DFT results

Q: What does DFT-r2SCAN give for Nb2Se (space group No. 12)?
A: The density of states within about 0.4 eV of the Fermi level is 0.554 states/eV per atom.

Q: What does vdW-DF-cx give for Ba3Nb2TiO9 (space group No. 164)?
A: The density of states within about 0.4 eV of the Fermi level is 0.235 states/eV per atom.